DFT results

| compound | symmetry | case | method | remark | energy difference E − ENM per 20-atom cell [eV] |
|---|---|---|---|---|---|
| RhSi | Pnma | free-standing 1.06 nm diameter [010] nanowire, 20 atoms per repeat, as Rh10Si10, in a competing spin state with moments of up to 0.13 μB that sum to 0.43 μB | DFT (r2SCAN) | partly reconstructed from the ideal cut | -0.002 |